Within GGA-PBE, rock-salt zinc telluride [Fm-3m, cubic] is found to have a bulk modulus B0 of 55 GPa. Experimentally, ZnTe (cubic ZnS type, F-43m) has a bulk modulus of 51 GPa (mean cation polyhedral modulus, equals crystal's by symmetry).

Within GGA-PBEsol, monoclinic GaAl2P3 [Cc, monoclinic] (ε_biax = +1.5% in the (001) plane) is found to have a volume per atom of 20.8 Å^3/atom.

A free-standing 2D crystal of W3S5Se (uniaxial strain of +0.75% parallel to the shortest primitive vector) was studied in GFN1-xTB (tight binding), where its theoretical energy gap equals 2.10 eV.

Within DFT-LDA, trigonal Ge2V2Te5 [P-3m1, trigonal] (ε_biax = -1.5% in the (0001) plane) is found to have a density of states within about 0.2 eV of the Fermi energy of 0.899 states/eV per atom, a spin polarization ratio near the Fermi energy of 95.60 % and a maximum spin magnetic moment on a single atom of 2.523 Bohr magnetons.

orthorhombic ordered Hf0.25Zr0.75O2 [Pmm2, orthorhombic] was studied in GGA-PBEsol, where its a-axis lattice constant equals 3.579 Å, its cell parameter along the b axis equals 7.155 Å, its unit cell dimension c equals 5.165 Å, its mass density equals 7.285 g/cm^3 and its average nearest-neighbor distance ⟨dNN⟩ equals 2.070 Å.

Within DFT-LDA, CsCl-type AlPd is found to have a volume per atom of 13.8 Å^3/atom.

Within GGA-PBE, cubic InNdSr2 [Fm-3m, cubic] is found to have a mass density of 4.755 g/cm^3, an average nearest-neighbor distance ⟨dNN⟩ of 3.666 Å, an a-axis lattice constant of 8.465 Å and an average Nd-site bond length (8 nearest neighbors) of 3.666 Å.

Within GGA-PBE, monoclinic TiHfGeSi3 [C2, monoclinic] (ε_biax = +2.4% in the (001) plane) is found to have a largest Ge–ligand distance in the first coordination shell of 3.355 Å and a perpendicular strain ε⊥ along the (001) normal of -0.840 %.

Within r2SCAN meta-GGA, tetragonal TlAlF4 (thallium tetrafluoroaluminate) [P4/mmm, tetragonal] is found to have a theoretical energy gap of 4.75 eV.

trigonal Al6N5Sb [P3m1, trigonal] was studied in GGA-PBEsol, where its mass density equals 3.813 g/cm^3, its average nearest-neighbor distance ⟨dNN⟩ equals 1.965 Å, its a-axis lattice constant equals 3.105 Å, its unit cell dimension c equals 18.44 Å and its average Sb-site bond length (4 nearest neighbors) equals 3.018 Å.

Within PET-OMAD-S (machine-learned potential), Ag3Pd3AuSb [Pmmm] (remark: without LO-TO splitting) is found to have a highest phonon wavenumber at q = 0 (without LO–TO splitting) of 185 cm^-1.

Within HSE06 hybrid DFT, monoclinic AlInCu2O4 [C2/m, monoclinic] (ε_biax = -0.5% in the (001) plane) is found to have a theoretical minimum direct energy gap of 2.682 eV.

tetragonal NbHfPb2O6 [P4mm, tetragonal] (pressure: 9 GPa) was studied in PET-MAD-S 1.6 (machine-learned potential), where its volume per atom equals 13.1 Å^3/atom.

Within GGA-PBEsol, monoclinic ordered Ge1.5Si1.5N4 [Cc, monoclinic] (ε_biax = -0.5% in the (100) plane) is found to have a volume per atom of 11.4 Å^3/atom.

monoclinic AlGaIn2As4 [Cm, monoclinic] was studied in PBE+D3 (remark: doubtful: the gap is so narrow that the bands may be crossed or inverted), where its theoretical energy gap equals 0.03 eV.

2H-copper indium oxide was studied in GGA-PBEsol (remark: doubtful), where its minimum first-shell distance around O equals 1.837 Å and its largest O–ligand distance in the first coordination shell equals 1.837 Å.